Calculated properties

Task: estimate the rev-vdW-DF2 with HSE06 band edges result for Zr on the Ge site in zinc blende GeSi (using elemental reference phases for the atomic chemical potentials) (remark: not checked against measurements).
Answer: formation energy with the Fermi level at midgap 2.07 eV and lowest-formation-energy charge state at midgap 0.00 e

Q: What does optB88-vdW//rev-vdW-DF2 give for the reaction Ru(EtCp)2* → Ru(EtCp)* + (EtCp)* on Ru(0001) precovered with 10.1 H per nm² (1.59 nm² cell) (remark: the same calculation in rev-vdW-DF2 missed its lab check on clean surfaces' barriers; the search may have missed a lower arrangement of the layer; DFT didn't follow the whole path)?
A: The activation energy (Ea) relative to the adsorbed reactant state is 1.53 eV.

Task: estimate the PBEsol on rescaled r2SCAN geometries (VASP) result for Bi_Si at the (111) CTB in Si [Fd-3m, cubic] (q = +1) (remark: not checked against measurements).
Answer: segregation energy at the site closest to the fault plane (negative = bound) -0.067 eV

Q: What does r2SCAN on HSE06 geometries give for Cu on Hf's site in HfZrO4 [Pc] (polar orthorhombic phase, Hf and Zr in alternate (001) planes, charge -1, spin 1, about C1 symmetry, nucleus: Cu with 5 O at 1.93 to 2.09 Å, part of the defect and with the most spin) (remark: transition-metal guests' couplings missed their lab check; the orbital term is left out, and may be large)?
A: The anisotropic part (A∥ − A_iso)/2 of the ⁶³Cu hyperfine interaction is 18.2 MHz.

Task: estimate the DFT-PBEsol result for a Ge interstitial defect in 4H-SiC (in the lowest-energy configuration along its migration path) (remark: a rival form or path lies close; not checked against measurements).
Answer: lowest principal value of the defect elastic dipole, q = +2, Fermi energy at the valence-band maximum (expansion positive) 20.1 eV, P2 (principal elastic dipole components ordered P1 ≤ P2 ≤ P3, positive = expansive), q = +2, EF = E_VBM 20.5 eV and P_max(q = +2, EF = E_VBM), largest eigenvalue of the elastic dipole tensor (positive = expansion) 20.6 eV

Task: estimate the DFT-r2SCAN result for an In atom (bonded to 5 O; to 6 O without the defect; 2.06 Å from the defect) at an O vacancy (charge +2; the missing O was bonded to 1 In, 2 Ga and 1 Zn; nearest metals Zn at 2.0 Å, In at 2.1 Å, Ga at 2.2 Å, Ga at 2.3 Å and In at 3.7 Å) in amorphous oxide with a metal composition of In:Ga:Zn = 3:1:2 (remark: such values missed their lab check, which had only other elements; a learned potential made the glass; includes a lasting rearrangement of the glass).
Answer: ¹¹⁵In quadrupole coupling C_Q (eQV_zz/h) -329 MHz and asymmetry parameter η of the electric field gradient tensor 0.20

Q: What does r2SCAN+rVV10 give for the etch step (*O)2SiF2 + HF(g) → (*O)SiF3 + *OH (HF breaking the Si-O back bond) on amorphous SiO2 with 4.1 × 10¹⁴ F atoms/cm² (at the Si atom initially bonded to two F (1.56, 1.58 Å) and two O (1.60, 1.61 Å), 1.61 Å bond cleaved, 1.45 nm² surface cell) (remark: this method missed its lab check on barriers; one patch of a glass that a learned potential made; one site of one small amorphous model; the surface is metastable, as it has a lower form)?
A: The forward barrier from the adsorbed state is 1.04 eV, the relative TS energy (separated reactants = 0) is 0.68 eV, the reverse barrier height is 1.07 eV and the overall energy barrier (largest rise from any state to a later one) is 1.04 eV.

Q: What does rev-vdW-DF2 give for CH2(ads) → CH(ads) + H(ads) on the Mo(110) surface (remark: not checked against measurements)?
A: The energy of reaction with all species adsorbed separately is -0.77 eV.

Q: What does DFT-r2SCAN give for a Zn atom (neighbours O at 1.95, 1.95, 1.98 and 2.02 Å; nearest metal In at 2.97 Å; 3.88 Å from the defect) at interstitial H (charge +1; as a hydroxyl; nearest metals Zn at 2.3 Å, Zn at 2.6 Å, Zn at 2.6 Å, Zn at 2.7 Å and Ga at 2.8 Å) in InGaZnO4 in the amorphous phase (remark: such values missed their lab check; a learned potential made the glass; the sign means little, as η is near 1)?
A: The C_Q (e²qQ/h) of ⁶⁷Zn is 16.0 MHz and the asymmetry parameter η of the electric field gradient tensor is 0.95.

Task: estimate the r2SCAN+rVV10 result for a Mo atom (bonded to 2 O and 2 Cl, and to N of the surface) of intact adsorbed MoO2Cl2 on clean TiN(100) (θ = 0.86 nm⁻²).
Answer: Mo-O bond distance 1.86 Å, Mo-Cl bond distance 2.54 Å, adsorbate–surface Mo–N bond length 2.02 Å and height z (z = 0 at the top heavy atom of the adsorbate-free surface) 1.9 Å

Q: What does scalar-relativistic r2SCAN give for the Fe + Pt system (two neutral atoms in free space) (zero of energy at infinitely separated atoms, lowest electronic state obtained) (remark: not checked against measurements; lacks spin-orbit coupling, which matters here)?
A: The E_int at R = 1 Å is 144.5 eV, the E_int at R = 1.1 Å is 87.33 eV, the E_int at R = 1.2 Å is 52.97 eV, the E_int at R = 1.3 Å is 31.94 eV, the E_int at R = 1.4 Å is 18.48 eV and the E_int at R = 1.5 Å is 9.761 eV.

Q: What does r2SCAN ΔSCF on r2SCAN+rVV10 geometries give for an F atom (in F4Mo; bonded to Mo, and to W of the surface; one of 3 alike) of reacted MoF6 (split into F4Mo (on W) and 2 × F (on W)) on adsorbate-free W (110) facet (θ = 0.88 nm⁻²) (remark: not checked against measurements; other products may be lower)?
A: The F 1s XPS chemical shift referenced to F bonded to Mo in the free MoF6 molecule after addition of the adsorbate-free surface's work function is -3.80 eV, the ΔBE_initial(F 1s) vs. F bonded to Mo in MoF6(g), with Φ of the adsorbate-free surface added is -1.00 eV and the final-state contribution to the F 1s core-level shift relative to F bonded to Mo in gas-phase MoF6, with the work function of the adsorbate-free surface added is -2.80 eV.

Task: estimate the r2SCAN+rVV10 result for Zr-doped Sr3Ti2O7 (Ruddlesden-Popper phase, 2 Ti replaced per 2 formula units) (lowest-energy config. found, stress = 0, SG P21/m) (remark: not checked against measurements; its symmetry isn't settled).
Answer: Zr effective coordination number 6, largest zirconium shift from the ideal position 0.04 Å, avg. bond distance for Ti 1.958 Å, shortest Ti–ligand distance 1.939 Å, Ti effective coordination number 6 and largest titanium shift from the ideal position 0.09 Å

Task: estimate the PBEsol on HSE06 geometries result for an oxygen divacancy in A-La2O3 (charge +1, spin 1/2, on the O site with 6 La at a mean 2.73 Å and the O site with 4 La at a mean 2.39 Å, about Cs symmetry, nucleus: La with 6 O at 2.33 to 2.76 Å, 3.75 Å from the atom with the most spin).
Answer: spin density integrated over the atom's Voronoi cell 0.005 electrons

Task: estimate the RPBE//rev-vdW-DF2 result for atomic nitrogen on the Ru/Si-terminated (110) face of CsCl-structured RuSi (lateral cell area: 0.97 nm²) (remark: not checked against measurements; the surface itself rearranges; lies above a mixture of thinner and denser layers in rev-vdW-DF2).
Answer: E_form per adsorbate (mean, 10.3 nm⁻², N2(g) reference) 0.51 eV and E_form per adsorbate (mean, 13.4 nm⁻², N2(g) reference) 0.60 eV

Task: estimate the HSE06 ΔSCF on r2SCAN geometries result for an In atom (with a share of the trapped electrons; neighbours O at 2.15, 2.16, 2.30, 2.37 and 2.48 Å; nearest metal In at 2.82 Å; 2.36 Å from the defect) at interstitial H (charge -1; as a hydroxyl; nearest metals In at 2.4 Å, Zn at 2.5 Å, In at 2.5 Å, In at 2.8 Å and In at 2.9 Å) in amorphous oxide with a metal composition of In:Ga:Zn = 4:1:1 (remark: not checked against measurements; a learned potential made the glass; metals trap two of the electrons, and in HSE06 such forms are almost never as stable as charge +1; includes a lasting rearrangement of the glass; without the cell's charged background, about 0.2 eV higher per unit of positive charge).
Answer: In 3d core-level binding energy shift relative to the In average in the defect-free film -0.26 eV